Simulation summary

Within r²SCAN+rVV10, trisilylamine adsorbed on hydroxylated α-Al2O3(0001), with 15.3 bridging OH per nm² (non-dissociative adsorption, θ = 0.73 nm⁻²) is found to have a min. d(H···N), H-bond with surface O-H as the donor of 2.17 Å and a maximum change in Si–N bond length upon adsorption of 0.018 Å.

SnAgLi$_{2}$ (space group F-43m) was studied in PBEsol (remark: not checked against measurements), where its A$_{FS}$ (sum of spin-up and spin-down) equals 25.6 Å⁻², its v$_{F}$ (Fermi-surface average) equals 10.6 ×10⁵ m/s and its N(E$_{F}$) equals 0.261 states/(eV atom).

an extra Mo atom in amorphous SiOₓ with x = 1.5 (mean over cells' lowest sites) was studied in HSE06 on r²SCAN geometries (remark: not checked against measurements; the glass is a bond-switching model), where its (+1/+2) level relative to the valence band maximum equals 0.18 eV and its (0/+1) level relative to the valence band maximum equals 0.89 eV.

the gas-phase reaction AlH(N(CH3)2)2 → AlH2(N(CH3)2) + CH3NCH2 was studied in r²SCAN-D4//PBE0-D3(BJ) (remark: the same calculation in ωB97M-V missed its lab check), where its ΔH_298K of reaction equals 173.1 kJ/mol.

A substitutional B impurity at the Si site neighboring an interstitial H atom in 4H-SiC (lowest-energy configuration for each charge state) was studied in r2SCAN (remark: not checked against measurements), where its (−1/0) level relative to the valence band maximum equals 2.60 eV, its pressure dependence of the (0/-1) level above E$_{V}$, d(E$_{T}$ − E$_{V}$)/dP equals 5 meV/GPa and its d[E$_{C}$ − ε(0/-1)]/dP equals -3 meV/GPa.

Within PBEsol on r²SCAN geometries, an extra Zn atom in phosphosilicate glass with one P to eight Si (charge q = +2, E$_{F}$ − E$_{VBM}$ = E$_{g}$/2, mean of the per-cell minimum-energy sites) (remark: not checked against measurements; the glass is a bond-switching model) is found to have a solution energy with bulk zinc as the reference state of 2.24 eV and an insertion energy relative to an isolated Zn atom of 0.66 eV.

Within optB88-vdW//rev-vdW-DF2, NH$_{2}$ on the Al-terminated (001) surface of θ-phase CuAl$_{2}$ (remark: the same calculation in rev-vdW-DF2 missed its lab check) is found to have an E$_{form}$ using NH$_{3}$ gas and H$_{2}$ gas as references of -1.30 eV.

Within ωB97M-V/SMD//B3LYP-D4, the second intermediate in the aqueous cleavage of the Si-N bond of SiF3-N(SiH3)2 (a cluster model of silicon nitride) by HF with acetic acid (3 further explicit waters, etchant at 1 mol/L, its parts already together, associative path; at this point: adduct) is found to have a Wiberg index of the scissile Si–N bond to the leaving group of 0.46, a partial charge on the central Si from IAO population analysis of 2.05 e and an IAO charge on the leaving N of -1.12 e.

Within transition-state theory on rev-vdW-DF2//r²SCAN+rVV10, the reaction Mo(NtBu)2(NMe2)2 → Mo(NtBu)2(NMe2)* + NMe2* (Mo(NtBu)2(NMe2)2 = bis(tert-butylimido)bis(dimethylamido)molybdenum) at a full inhibitor layer of aniline (bound by aniline → C6H6N* + ½ H2; 4.5 per nm²), less one molecule per cell, on pristine (100) surface of TiN (1.78 nm² supercell, gas pressure 10 Pa) (remark: not checked against measurements; a higher saddle may lie on the way; from a constrained structure, not a true saddle; other bonds change too; the inhibitors move aside, over an unknown barrier; with estimated vibrations) is found to have a lg(r$_{net}$ / s⁻¹) per site, competing pathways excluded, T = 150 °C of -39.4, a lg(r$_{net}$ / s⁻¹) per site, competing pathways excluded, T = 250 °C of -33.3 and a lg(r$_{net}$ / s⁻¹) per site, competing pathways excluded, T = 350 °C of -29.1.

the transition state for the gas-phase reaction of SiCl$_{3}$(CH$_{2}$CH$_{2}$CH$_{3}$) with SiH(OSiH$_{3}$)$_{3}$ to give Si(OSiH$_{3}$)$_{3}$(SiCl$_{2}$(CH$_{2}$CH$_{2}$CH$_{3}$)) and HCl (singlet path; second reactant: a molecular model of a hydride; surface modeled: silica) was studied in ωB97X-D3(BJ), where its imaginary frequency magnitude equals 895 1/cm, its Si–H distance for the extra bond between the two reactants equals 1.66 Å, its Mayer bond order of the additional Si–H bond between the two reactants equals 0.33 and its q$_{Hirshfeld}$ (first reactant fragment) equals -0.08 e.

An O atom (bonded to 2 In and 2 Zn; 3.66 Å from the defect) at interstitial H (charge -1; as H on metal; nearest metals Zn at 1.7 Å, In at 1.9 Å, In at 3.0 Å, In at 3.3 Å and Ga at 3.4 Å) in a-InGaZnO (In:Ga:Zn = 3:1:1) was studied in HSE06 on r²SCAN geometries (remark: such values missed their lab check; a learned potential made the glass; usually not the lowest form at this charge), where its oxygen-17 quadrupolar coupling C_Q equals -3.22 MHz.

Within r²SCAN with semicore states, a Ga atom (bonded to 4 O at 1.79 to 1.91 Å) in amorphous InGaZnO4 of low density (5.24 g/cm³) (defect-free, quenched sample 7) (remark: such values missed their lab check; a learned potential made the glass) is found to have a nuclear quadrupole coupling constant C_Q of ⁷¹Ga of -25.7 MHz.

Within r²SCAN+rVV10//rev-vdW-DF2, *CHCHCHCHCHCHCHCH + *O → *CHCHCHCHCHCHCCH + *OH on Cu(111) (remark: not checked against measurements) is found to have a ΔE$_{rxn}$ (species adsorbed separately) of -0.02 eV.

The band of the skeletal bend at Hf bonded to three Cl and three O (mixed with the bend of OH bonded to three Hf; antisymmetric Hf-O stretch of O bonded to three Hf; one mode per cell) at the reacting site after the step O-H* + HfCl4 → O-HfCl3* + HCl on hydroxylated m-HfO$_{2}$(001) with 7.6 bridging OH/nm² (lateral cell size 1.1 nm²) was studied in PBEsol (remark: not checked against measurements; the product may have lower forms; less sure, as it couples to atoms that were held; rough, from few k-points), where its I$_{IR}$ per cell (in-plane, x + y) equals 650 km/mol.

F at the Σ11 (113)[1-10] STGB in fcc Ir (substitutional at Ir site, 1.17 solute atoms/nm²) was studied in r2SCAN, where its minimum F-Ir distance equals 2.04 Å, its Bader-analysis charge state of the fluorine solute (negative = electrons gained) equals -0.65 e and its Δδ$_{n}$ (normal expansion, relative to clean GB) equals -0.01 Å.

Within RPBE-D3//r²SCAN+rVV10, F$_{2}$ adsorbed on a freestanding MoS$_{2}$ monolayer with one S vacancy per 16 top-layer S sites (coverage 0.72 per nm², reacted: split into 2 × F (on Mo), 1 F-F bond opened) (remark: not checked against measurements) is found to have a reactive chemisorption energy, gas-phase reference (negative = exothermic) of -4.10 eV.

A substitutional P impurity at the Ge site in zinc-blende Ge$_{0.5}$Si$_{0.5}$ (ordered cell, defect charge +1, defect density 1e20 cm⁻³, scattering by free carriers not included) was studied in HSE06 (partly with r²SCAN force constants) + T-matrix and Boltzmann transport (remark: the same calculation in r2SCAN missed its lab check on dopants that give free carriers; the real, disordered material conducts heat much less well), where its lattice thermal conductivity κ$_{L}$ at 300 K for a boundary mean free path of 20 nm equals 8.99 W/mK, its lattice thermal conductivity κ$_{L}$ at 300 K for a boundary mean free path of 100 nm equals 21.5 W/mK and its lattice thermal conductivity κ$_{L}$ at 300 K for a boundary mean free path of 1000 nm equals 49.5 W/mK.

CH$_{2}$C* → CHC* + H* on the Si-terminated NbSi$_{2}$(10-12) surface was studied in harmonic transition-state theory on optB88-vdW//rev-vdW-DF2 (remark: the same calculation in rev-vdW-DF2 missed its lab check on barriers), where its log10 k$_{fwd}$ (s⁻¹) at 200 °C equals 5.9, its log10 k$_{fwd}$ (s⁻¹) at 300 °C equals 7.1, its log10 k$_{fwd}$ (s⁻¹) at 400 °C equals 7.9 and its log10 of the backward rate constant in site⁻¹ s⁻¹ at 300 °C and unit coverages equals 5.2.

An inhibitor layer of phenylphosphonic acid (bound by PhPO3H2 → PC6H6O3* + ½ H2) on pristine Mo(110) (1.54 nm² surface unit cell, packing density 0.7 molecules/nm²) was studied in r²SCAN+rVV10, where its average oxygen–molybdenum distance for the bonds that attach the adsorbate to the surface equals 2.10 Å, its average carbon–molybdenum distance for the bonds that attach the adsorbate to the surface equals 2.42 Å, its mean fragment charge (Bader) for the largest adsorbed piece of a molecule equals -1.86 e and its change in the cell's dipole moment from the uninhibited surface (positive if its positive end points outward) equals 0.55 e Å.

Within r²SCAN+rVV10, h-BN-like Ga$_{0.75}$Sc$_{0.25}$N with 2.08% In substitution on the cation sublattice, layers constrained to be planar (stress-free, Ga$_{35}$Sc$_{12}$InN$_{48}$ SQS supercell, one configuration) (remark: the same calculation in HSE06 missed its lab check) is found to have a theoretical energy band gap (counting any defect levels) of 1.98 eV.

An N atom (in C6H18N3Sn; bonded to 2 C and Sn; one of 3 alike) of the adsorbed product of the step Si-H* + Sn(NMe2)4 → Si-Sn(NMe2)3* + HNMe2 on Si(100)-(2×1), with one H on each dimer atom (coverage 0.85 per nm²) was studied in HSE06 ΔSCF on r²SCAN+rVV10 geometries (remark: its lab check passed, but had no case like this; the product may have lower forms), where its N 1s core ionization energy (relative to the vacuum level of the surface with no adsorbate, calibrated using one experimental peak) equals 402.09 eV.

Within transition-state theory on optB88-vdW//r²SCAN+rVV10, the reaction [C3H7O]* + Hf(NMe2)4 → NMe2* + [C3H7O]Hf(NMe2)3 (Hf(NMe2)4 = tetrakis(dimethylamido)hafnium) at a full inhibitor layer of isopropanol (bound by iPrOH → C3H7O* + ½ H2; 4.0 per nm²) on pristine W(110) (1.48 nm² supercell, gas pressure 10 Pa) (remark: not checked against measurements; a structure isn't fully relaxed; from a constrained structure, not a true saddle; includes a rearrangement of the surface; the top may be a constrained point on the way into the layer; with estimated vibrations) is found to have a log10[k(250 °C)/s⁻¹] for the adsorbed precursor state reacting of -13.9.

tetragonal HfO$_{2}$:Si (P42/nmc, Si at 6.25% of cations) (-3% biaxial strain relative to the polar phase's (001) plane, lowest-energy orientation for this phase, one Hf$_{30}$Si$_{2}$O$_{64}$ SQS cell) was studied in r²SCAN+rVV10 (remark: the tetragonal cell is distorted, and is tetragonal only on average), where its average Born effective charge of Si equals 3.91 e, its average Born effective charge of Hf equals 5.15 e and its average Born effective charge of O equals -2.54 e.

The reaction O-H* + MoO2Cl2 → O-MoO2Cl* + HCl (first ligand exchange) on GaN(0001), with OH on three in four of the top Ga atoms and H2O on the rest (1.05 nm² slab cell) was studied in r²SCAN+rVV10 (remark: not checked against measurements; the polar slab has an unscreened field), where its reaction energy from separated reactants to separated products, best site found equals -0.89 eV.